DFT results

According to PBEsol on rescaled r2SCAN geometries, a freestanding 0.46 nm thick membrane with (101̄0) surface orientation, made of Al₃Ir (P6₃/mmc) (atomic layers: 4, termination: Al on both faces) (remark: this method missed its lab check on elements' work functions; partly reconstructed from the ideal cut) has a work function of 4.40 eV.

According to r2SCAN+rVV10, the clean Pd(111) surface after uptake of 11.4 Cl atoms/nm² (surface unit cell of 0.79 nm²) (remark: a rebuilt layer, which a real surface needn't reach; its electronic state is in doubt; r2SCAN+rVV10's magnetism here may be an artefact; this method missed its lab check on level shifts) has a work function of 6.04 eV and a work function change relative to the unmodified surface of 0.78 eV.

At the PBEsol on rescaled r2SCAN geometries level, a freestanding 1.34-nm-diameter nanowire oriented along the [0001] direction of tantalum nitride (P6̄m2) (38 atoms per unit cell, composition Ta₁₉N₁₉) (remark: this method missed its lab check on elements' work functions) shows a work function of 4.84 eV.

According to rev-vdW-DF2, adsorbed CHC on the (100) surface of rhodium (1.16 nm² surface supercell) has a WF at 6.9 per nm² of 3.81 eV, a Δq_Bader per adsorbate (mean, negative for electron gain) at 6.9 nm⁻² of -0.47 e, a WF at 7.7 per nm² of 3.58 eV, a Δq_Bader per adsorbate (mean, negative for electron gain) at 7.7 nm⁻² of -0.44 e, a WF at 8.6 per nm² of 3.51 eV and a Δq_Bader per adsorbate (mean, negative for electron gain) at 8.6 nm⁻² of -0.42 e.